Simulation summary

* amorphous Si3N4 with 4.3 NH2 and 4.3 NH per nm², carrying the product of Ru(tmm)(CO)3 → Ru(tmm)(CO)2* + CO, H2 adsorbed, lateral cell area: 1.16 nm²: transition-state theory on optB88-vdW//r2SCAN+rVV10 (remark: not checked against measurements; one patch of a glass that a learned potential made; the slab has a lower form) log10 k_des (k_des in s⁻¹) for desorption of the intact molecule at 150 °C 12.7, log10 k_des (k_des in s⁻¹) for desorption of the intact molecule at 250 °C 12.8, log10 k_des (k_des in s⁻¹) for desorption of the intact molecule at 350 °C 12.8, log10 k_des (k_des in s⁻¹) for desorption of the intact molecule at 450 °C 12.9
* bare Ru(0001), HfCl4 adsorbed on a full inhibitor layer of trimethylamine (bound by NMe3 → C3H8N* + ½ H2; 3.2 per nm²), 1.57 nm² cell: transition-state theory on optB88-vdW//r2SCAN+rVV10 (remark: not checked against measurements; it binds more strongly between the inhibitors; rates may be too high at low temperature; with estimated vibrations) log10 k_des (k_des in s⁻¹) for desorption of the intact molecule at 150 °C 10.6, log10 k_des (k_des in s⁻¹) for desorption of the intact molecule at 250 °C 11.7, log10 k_des (k_des in s⁻¹) for desorption of the intact molecule at 350 °C 12.5
* non-crystalline SiO2 with 4.1 surface OH groups per square nanometer, (cyclopentadienyl)tris(dimethylamido)hafnium adsorbed on a full inhibitor layer of butyl(dimethylamino)dimethylsilane (bound by SiMe2(nBu)(NMe2) + H* → SiC6H15* + C2H7N; 2.1 per nm²), lateral cell area: 1.45 nm²: transition-state theory on rev-vdW-DF2//r2SCAN+rVV10 (remark: not checked against measurements; one patch of a glass that a learned potential made; the slab has a lower form; with estimated vibrations) log10 k_des (k_des in s⁻¹) for desorption of the intact molecule at 150 °C 12.0
* Cu (111), bare, AlCl3 adsorbed on a full inhibitor layer of butanethiol (bound by BuSH → C4H9S* + ½ H2; 6.1 per nm²), lateral cell area: 1.48 nm²: transition-state theory on rev-vdW-DF2//r2SCAN+rVV10 (remark: not checked against measurements; with estimated vibrations) log10 k_des (k_des in s⁻¹) for desorption of the intact molecule at 150 °C 12.9
* clean TiN(100), tetrakis(dimethylamido)hafnium adsorbed on a full inhibitor layer of trimethoxy(propyl)silane (bound by Si(nPr)(OMe)3 → SiC5H13O2* + CH3O*; 1.7 per nm²), lateral cell area: 1.78 nm²: transition-state theory on r2SCAN+rVV10 (remark: not checked against measurements; its electronic state is in doubt; with estimated vibrations) log10 k_des (k_des in s⁻¹) for desorption of the intact molecule at 150 °C 11.9